Simulation summary

When ZrSc4Zn (space group P4/mmm) is calculated with DFT (PBEsol), the ab-plane ρ × λ is 16.41 10⁻¹⁶ Ω m², the ρ × λ parallel to the c axis is 16.62 10⁻¹⁶ Ω m², the ν (Hill average) is 0.264, the aggregate compressional wave velocity V_P is 5.198 km s⁻¹, the shear sound speed (polycrystalline) is 2.942 km s⁻¹ and the θ_D^el is 349.8 K. When InPtAu2 (space group I4/mmm) is calculated with DFT (r2SCAN), the ab-plane ρ × λ is 9.661 10⁻¹⁶ Ω m². When GaIrV (space group I4mm) is calculated with AM05, the ab-plane ρ × λ is 13.70 10⁻¹⁶ Ω m² and the ρ × λ parallel to the c axis is 7.641 10⁻¹⁶ Ω m². We ran DFT (r2SCAN) on SrZrAu2 (space group P4/mmm) (on the lattice of SrZrPt2) and found that its ab-plane ρ × λ is 8.640 10⁻¹⁶ Ω m² and its ρ × λ parallel to the c axis is 34.14 10⁻¹⁶ Ω m². We ran DFT (PBEsol) on AuVHf2 (space group P4/mmm) and found that its ab-plane ρ × λ is 7.863 10⁻¹⁶ Ω m², its ρ × λ parallel to the c axis is 11.47 10⁻¹⁶ Ω m², its ν (Hill average) is 0.390, its aggregate compressional wave velocity V_P is 3.746 km s⁻¹, its shear sound speed (polycrystalline) is 1.593 km s⁻¹ and its θ_D^el is 204.8 K. We ran DFT (PBEsol) on AlZn2SrSi (space group I4mm) and found that its ab-plane ρ × λ is 17.12 10⁻¹⁶ Ω m², its ρ × λ parallel to the c axis is 36.66 10⁻¹⁶ Ω m², its ν (Hill average) is 0.203, its aggregate compressional wave velocity V_P is 5.283 km s⁻¹, its shear sound speed (polycrystalline) is 3.226 km s⁻¹ and its θ_D^el is 395.7 K. We ran DFT (r2SCAN) on CuAg2W (space group I4/mmm) and found that its ab-plane ρ × λ is 12.17 10⁻¹⁶ Ω m² and its ρ × λ parallel to the c axis is 14.89 10⁻¹⁶ Ω m². When PdPt2 (space group I4/mmm) is calculated with DFT (r2SCAN), the ab-plane ρ × λ is 4.312 10⁻¹⁶ Ω m² and the ρ × λ parallel to the c axis is 4.380 10⁻¹⁶ Ω m². We ran DFT (PBEsol) on ScCaSe2 (space group R-3m) (on the lattice of CaYSe2) and found that its ab-plane ρ × λ is 15.24 10⁻¹⁶ Ω m² and its ρ × λ parallel to the c axis is 26.55 10⁻¹⁶ Ω m². We ran DFT (PBEsol) on InY2C (space group R-3m) and found that its ab-plane ρ × λ is 17.53 10⁻¹⁶ Ω m², its ρ × λ parallel to the c axis is 26.31 10⁻¹⁶ Ω m², its ν (Hill average) is 0.321, its aggregate compressional wave velocity V_P is 4.380 km s⁻¹, its shear sound speed (polycrystalline) is 2.249 km s⁻¹ and its θ_D^el is 267.3 K. We ran DFT (r2SCAN) on CuPd2V (space group P4/mmm) and found that its ab-plane ρ × λ is 6.979 10⁻¹⁶ Ω m² and its ρ × λ parallel to the c axis is 10.84 10⁻¹⁶ Ω m². We ran DFT (PBEsol) on tungsten monophosphide (space group P63/mmc) (started as wurtzite) and found that its ab-plane ρ × λ is 8.535 10⁻¹⁶ Ω m², its ρ × λ parallel to the c axis is 6.452 10⁻¹⁶ Ω m² and its energy difference ΔE with respect to the Pnma phase is 733.7 meV/atom.